Calculated properties

Compound  Space group  System  Method  Remark  ²⁹Si isotropic hyperfine coupling constant [MHz]  b(²⁹Si) (A∥ = a + 2b) [MHz]
zinc-blende SiGe  F-43m  Ni on Si's site, an ordered alloy, charge -1, spin 1/2, about Cs symmetry, nucleus: Si with 4 Ge at 2.40 to 2.42 Å, 3.74 Å from the atom with the most spin, mean of 2 alike  HSE06  not the lowest state that a search found; not HSE06's ground state; the isotropic part lacks core polarization  -19.2  -1.76
HfSiO4  I41/amd  Si on Hf's site next to interstitial H, charge +2, spin 1/2, about C1 symmetry, nucleus: Si with 5 O at 1.68 to 1.92 Å and 1 Si at 2.51 Å, part of the defect, 3.18 Å from the atom with the most spin  HSE06  the isotropic part lacks core polarization  0.83  -0.38
beta-Si3N4  P6_3/m  Os_Si defect, charge +2, spin 1, about Cs symmetry, nucleus: Si with 4 N at 1.71 to 1.79 Å, 3.1 Å from the atom with the most spin, mean of 2 alike  PBEsol on HSE06 geometries  the ground state is unsure; the isotropic part lacks core polarization  -8.13  -0.97
3C-SiC  F-43m  B on Si's site next to C on Si's site, 3C polytype, charge 0, spin 1/2, about Cs symmetry, nucleus: Si with 4 C at 1.88 to 1.92 Å, 4.32 Å from the atom with the most spin  HSE06  the isotropic part lacks core polarization  -11.4  -1.90
diamond cubic Si  Fd-3m  Te on Si's site next to Te on Si's site, charge +1, spin 1/2, about C3v symmetry, nucleus: Si with 4 Si at 2.36 Å, 4.48 Å from the atom with the most spin, mean of 3 alike  r2SCAN on HSE06 geometries  probably depends on the cell's size; the isotropic part lacks core polarization  -18.5  0.13
alpha-quartz SiO2  P3221  S on O's site next to Sn on Si's site, charge +3, spin 1/2, about C1 symmetry, nucleus: Si with 4 O at 1.57 to 1.75 Å, 2.95 Å from the atom with the most spin  DD-PBE0 on HSE06 geometries  the isotropic part lacks core polarization  2.53  -0.35
Si2N2O  Cmc2_1  F_O-B_Si associate, charge -1, spin 1/2, about C1 symmetry, nucleus: Si with 1 O at 1.63 Å and 3 N at 1.69 to 1.75 Å, 3.26 Å from the atom with the most spin  DD-PBE0 on HSE06 geometries  this charge is never the stable one; the isotropic part lacks core polarization  -56.6  -3.81